Ba12Pd5O2 (C2/m) / DFT-r2SCAN / product of resistivity and electron mean free path along the least favourable axis 155 ×10⁻¹⁶ Ω m²